HSE06 on r2SCAN geometries gives an O atom (neighbours Ga at 2.04 Å (which has 5 O), In at 2.08 Å (5 O), Zn at 2.17 Å (5 O), In at 2.21 Å (5 O); 3.84 Å from the defect) at an O vacancy holding one H (charge +1; as H on metal; the missing O was bonded to 2 In and 1 Ga; nearest metals Ga at 1.9 Å, In at 2.3 Å, In at 2.6 Å, Zn at 2.8 Å and In at 3.1 Å) in a-InGaZnO<sub>4</sub> (cooling rate 270 K/ps) (remark: such values missed their lab check; a learned potential made the glass) a quadrupole coupling C_Q of ¹⁷O of -2.31 MHz and a field-gradient asymmetry η of 0.76.